Computed values

pristine Pd(111), surface Pd atom (bonded to 9 Pd, and to F of the adsorbate; level with the adsorbate-free surface's top heavy atom; one of 8 alike) beside reacted ClF3 (split into Cl (on Pd) and 3 × F (on Pd)), areal coverage of 0.95 per square nanometer; r²SCAN ΔSCF on r²SCAN+rVV10 geometries (remark: its lab check passed, but had no case like this; other products may be lower); Pd 3d5/2 core-level binding energy relative to E_F (calibrated against one experimental peak) 334.83 eV; E_B(Pd 3d5/2) − E_B(substrate Pd 3d5/2) -0.26 eV; initial-state term of ΔE_B(Pd 3d5/2) relative to the substrate line -0.18 eV; Pd 3d5/2 final-state shift vs. the substrate line -0.08 eV